Simulation summary

Crystal	Space group	Case	Functional	Remark	Result
gas-phase reaction e + MoCl3I → MoCl3 + I⁺ + 2e	-	-	r2SCAN-D4//ωB97X-D3(BJ)	not checked against measurements; includes a large, rough spin-orbit shift	Eth (thermochemical, 0 K) 12.76 eV
low-density non-crystalline InGaZnO4 (mass density 5.24 g/cm³)	-	Zn atom (bonded to 4 O; to 5 O without the defect; 3.69 Å from the defect) at interstitial H (charge +1; as a hydroxyl; nearest metals In at 2.4 Å, In at 2.6 Å, Ga at 2.9 Å, Ga at 3.0 Å and Zn at 3.2 Å)	r²SCAN	not checked against measurements; a learned potential made the glass; without the cell's charged background, about 0.2 eV higher per unit of positive charge; with the core hole its sign may differ	initial-state contribution to the Zn 1s binding energy shift from the average over Zn atoms in the defect-free film -0.48 eV; Zn 1s binding energy shift in the initial-state approximation, relative to the same atom without the defect 0.12 eV
ordinary Zn–O bond in the vicinity of the interface of amorphous Al2O3 on amorphous InGaZn4O7	-	0.2 Å into the amorphous Al2O3 from interface 1, total charge 0, reaction: Zn-O + H2O → Zn-OH + H-O	r2SCAN + transition-state theory with a kT/h prefactor	one path at one site in one model; not checked against measurements	base-10 logarithm of the zero-point-corrected forward rate in s⁻¹ at 125 °C -4.4; base-10 logarithm of the zero-point-corrected forward rate in s⁻¹ at 400 °C 2.9; log10 of the backward rate constant in s⁻¹, including ZPE correction, at 125 °C -2.8; log10 of the backward rate constant in s⁻¹, including ZPE correction, at 400 °C 3.8
Hf0.5Zr0.5O2:(Sc,Ta) in the polar Pca2₁ phase, on 3.12% and 3.12% of cation sites respectively	-	0 GPa, Hf15Zr15ScTaO64 quasirandom supercell, single configuration	r²SCAN	not checked against measurements	Hill-averaged bulk modulus 210 GPa; VRH shear modulus 112 GPa
the aqueous equilibrium [WO(C2O4)(OH)2(H2O)] ⇌ [WO2(C2O4)(OH)(H2O)]⁻ + H⁺	-	ligand, in any protonation state: oxalate	ωB97M-V/C-PCM//B3LYP-D4 with no outer waters and a literature proton hydration energy	the same calculation in ωB97M-V/SMD missed its lab check	acidity constant pK_a at 25 °C -8.0
an antiparallel bilayer of ZrS2 on GaSe sliding from AbbA BaC to AbbA CbA stacking	-	sites lettered from the bottom, anions in capitals, strained to a common lattice	LDA	not checked against measurements; the LDA lacks long-range dispersion	interlayer binding energy (in AbbA CbA stacking) 11.40 meV/Å²
CuAu-ordered AlGaAs2	P-4m2	point defect Mo_{Al}, ordered alloy	HSE	-	highest thermodynamically stable charge state 1 e; lowest value of q among the stable charge states -1 e
imidazole adsorbed on bare θ-TaN(0001), ending in Ta	-	associative (non-dissociative) adsorption at 1.12 nm⁻²	r2SCAN+rVV10	the surface is metastable, as it has a lower form	length of the shortest adsorbate-to-surface C-Ta bond 2.31 Å; length of the shortest adsorbate-to-surface N-Ta bond 2.06 Å; largest adsorption-induced change in C-C bond length 0.164 Å; largest Δr(C–N) upon adsorption 0.135 Å; largest Δr(C–H) upon adsorption 0.035 Å